We ran r2SCAN on LuMgTl (space group P-62m) and found that its net magnetic moment μ is 0.00 μB/atom.
We ran r2SCAN+U on dwornikite (NiSO4·H2O) and found that its net magnetic moment μ is 0.00 μB/atom.
We ran r2SCAN+D4 on S2O2Cl5 (space group P1) and found that its net magnetic moment μ is 0.00 μB/atom.
When CaAc2HfO6 (space group R3) is calculated with HSE06, the net magnetic moment μ is 0.00 μB/atom.
When LiCeIr (space group Pnma) is calculated with r2SCAN, the net magnetic moment μ is 0.15 μB/atom.
When TiIrH (space group P4/mmm) is calculated with r2SCAN, the net magnetic moment μ is 0.00 μB/atom.
When KMn3O6 (space group P2/m) is calculated with r2SCAN+U (remark: the magnetic order is undecided), the net magnetic moment μ is 0.10 μB/atom.
We ran r2SCAN on La2CdAl3 (space group P63/mmc) and found that its net magnetic moment μ is 0.00 μB/atom.
When MnWO4 (space group P2/c) is calculated with PBE, the net magnetic moment μ is 0.00 μB/atom.
When Ba3Al2P4 (space group C2/c) is calculated with r2SCAN, the net magnetic moment μ is 0.00 μB/atom.
When potassium aurate (space group Pmmm) is calculated with r2SCANh, the net magnetic moment μ is 0.00 μB/atom.
We ran PBE on Cs3GdS6 (space group R32) and found that its net magnetic moment μ is 0.70 μB/atom.
We ran r2SCAN+rVV10 on LuAgBr4 (space group P2/c) and found that its net magnetic moment μ is 0.00 μB/atom.
We ran r2SCAN on Cs2RhAsH6 (space group P-3m1) and found that its net magnetic moment μ is 0.00 μB/atom.
When MnHfF6 (space group Fm-3m) is calculated with r2SCAN+U, the net magnetic moment μ is 0.00 μB/atom.
We ran r2SCAN on ScNbNi2Si2 (space group Pmn2_1) and found that its net magnetic moment μ is 0.00 μB/atom.
When PaIrAl (space group P-62m) is calculated with r2SCAN, the net magnetic moment μ is 0.00 μB/atom.
We ran r2SCAN+rVV10 on SnTe2S6 (space group R-3) and found that its net magnetic moment μ is 0.00 μB/atom.
We ran r2SCAN on LiNi2AlO6 (space group C2/m) and found that its net magnetic moment μ is 0.00 μB/atom.
When α-Sr2VO4 is calculated with HSE06, the net magnetic moment μ is 0.00 μB/atom.
When LiVFeGe (space group F-43m) is calculated with PBE, the net magnetic moment μ is 0.00 μB/atom.
When Ag3W3O10 (space group P2/m) is calculated with PBEsol, the net magnetic moment μ is 0.00 μB/atom.
We ran r2SCAN on ScNiRhGe3 (space group I4/mmm) and found that its net magnetic moment μ is 0.00 μB/atom.
When Li6Pt2Sn (space group R-3m) is calculated with r2SCAN, the net magnetic moment μ is 0.00 μB/atom.
When CuZrF6 (space group I4/m) is calculated with r2SCAN+rVV10 (remark: the magnetic order is undecided), the net magnetic moment μ is 0.00 μB/atom.
We ran r2SCAN on NbTcO4 (space group P2_1) and found that its net magnetic moment μ is 0.00 μB/atom.
When rutile-type BeF2 (space group P42/mnm) is calculated with r2SCAN, the net magnetic moment μ is 0.00 μB/atom.
We ran r2SCAN+rVV10 on Cd3Si13P12Cl10 (space group P3) and found that its net magnetic moment μ is 0.00 μB/atom.
We ran r2SCAN+rVV10 on cobalt dioxide (space group Pbcn) and found that its net magnetic moment μ is 0.33 μB/atom.
When GePH2 (space group I4_1) is calculated with r2SCAN, the net magnetic moment μ is 0.00 μB/atom.
When potassium hexafluoroprotactinate(V) (space group P-31c) is calculated with r2SCAN, the net magnetic moment μ is 0.00 μB/atom.
We ran r2SCANh on BaAl2Te4 (space group P4/nbm) and found that its net magnetic moment μ is 0.00 μB/atom.